According to DFT-PBEsol, Ru6 supported on trimethylsilylated α-cristobalite SiO2(101) with OSiMe3 and OH surface densities of 2.4 and 2.4 nm⁻², respectively (lowest form found, unreacted with the surface) (remark: the same calculation in r2SCAN+rVV10 missed its lab check; may include a change of the surface itself; an atom lies within the surface; rests on an intact structure that is metastable against reacting with the surface) has a binding energy per atom against isolated adatoms (positive if bound) of 2.85 eV, an energy to detach one atom as an isolated adatom of 3.31 eV, an energy to split into adsorbed clusters of 4 and 2 atoms of 5.79 eV and an energy to split into adsorbed clusters of 3 and 3 atoms of 6.35 eV.